{"compound": "Ta2W3", "space_group": "R-3m", "system": "neutral W vacancy (next to 6 Ta and 2 W), 35-atom cell, Ta-rich", "method": "DFT-HSE06", "remark": "doubtful: it includes the strain energy of another functional's geometry", "defect formation energy [eV]": 3.4}
{"compound": "Zn₆S₄SeTe", "space_group": "Cm", "system": "neutral Te antisite on the Zn site (site 4 of 6), 36-atom simulation cell, with respect to the elemental phases", "method": "DFT-PBEsol", "defect formation energy [eV]": 3.8}
{"compound": "cobalt carbodiimide", "space_group": "P6₃/mmc", "system": "neutral C antisite on the N site, 32-atom simulation cell, with respect to the elemental phases", "method": "r²SCAN+rVV10", "remark": "doubtful: it includes the strain energy of another functional's geometry", "defect formation energy [eV]": 1.1}
{"compound": "Ba₆Pt₂Au", "space_group": "P3̄1m", "system": "neutral Pt vacancy, 27-atom simulation cell, with respect to the elemental phases", "method": "r²SCAN+D3(BJ)", "remark": "doubtful", "defect formation energy [eV]": 2.0}
{"compound": "Pd₆Sn₂Te", "space_group": "P6̄2m", "system": "neutral Pd antisite on the Sn site, 27-atom simulation cell, with respect to the elemental phases", "method": "PET-OMat-S (machine-learned potential)", "defect formation energy [eV]": 1.3}
{"compound": "NaBe₄As₃", "space_group": "R3̄m", "system": "neutral Na vacancy, 32-atom simulation cell, with respect to the elemental phases", "method": "DFT-r2SCAN", "defect formation energy [eV]": 2.0}
{"compound": "Ta₂NbWS₈", "space_group": "Pmm2", "system": "neutral W antisite on the Ta site (site 1 of 2), 24-atom simulation cell, with respect to the elemental phases", "method": "HSE06+D3(BJ)", "remark": "doubtful: it includes the strain energy of another functional's geometry", "defect formation energy [eV]": 1.0}
{"compound": "Ga₆NP₂As₃", "space_group": "C2", "system": "neutral As antisite on the P site (site 2 of 2), 36-atom simulation cell, with respect to the elemental phases", "method": "DFT-HSE06", "remark": "doubtful: it includes the strain energy of another functional's geometry", "defect formation energy [eV]": 0.3}